Calculated properties

Pb3In2O6 (I4/mmm) was studied in SevenNet-l3i5 (machine-learned potential), where its volume equals 16.7 Å³/atom.
Within DFT-LDA, CuAu-ordered GaAlAs2 (P-4m2) (-1.5% uniaxial strain along [100]) is found to have a volume of 22.0 Å³/atom.
Within DFT (PBEsol), MnZnSe<sub>2</sub> (manganese zinc selenide) (P3m1, no. 156) is found to have a largest spin moment on one atom of 4.181 μB.
A 2D sheet of ordered W<sub>0.5</sub>Mo<sub>0.5</sub>Se<sub>2</sub> was studied in HSE06@PBE, where its electron affinity equals 3.36 eV.
ordered PbZr<sub>0.5</sub>Ti<sub>0.5</sub>O<sub>3</sub> (Amm2, no. 38) was studied in DFT (PBEsol) (remark: doubtful), where its electron effective mass equals 0.46 m_e.
Within DFT (PBEsol), LaBiIn<sub>2</sub>O<sub>6</sub> (lanthanum bismuth indium oxide) (P-3m1, no. 164) is found to have a volume of 15.3 Å³/atom.
Within MACE-MPA-0 (machine-learned potential), In<sub>6</sub>P<sub>5</sub>N (P31m, no. 157) is found to have a bulk modulus of 71 GPa.
Within GFN1-xTB (tight binding), ordered In<sub>0.75</sub>Al<sub>0.25</sub>N (P-43m, no. 215) is found to have a volume of 16.0 Å³/atom.
Within DFT (PBE), In<sub>4</sub>Ga<sub>2</sub>P<sub>3</sub>As<sub>3</sub> (Cm, no. 8) (-1.5% biaxial strain in the (001) plane) is found to have a volume of 25.7 Å³/atom.
Dy11Ni4In9 (Cmmm) was studied in DFT (PBE), where its lattice constant a equals 14.45 Å, its lattice constant b equals 21.69 Å and its lattice constant c equals 3.635 Å.
Within DFT-LDA, Ni<sub>3</sub>ZnN (nickel zinc nitride) (Pm-3m, no. 221) is found to have a density of states within about 0.2 eV of the Fermi level of 0.610 states/eV per atom.
Au<sub>9</sub>InSn<sub>2</sub> intermetallic (P2, no. 3) (+3.6% biaxial strain in the (001) plane, other dimensions held) was studied in DFT (PBEsol) (remark: doubtful), where its energy relative to the unstrained cell equals 35.42 meV/atom.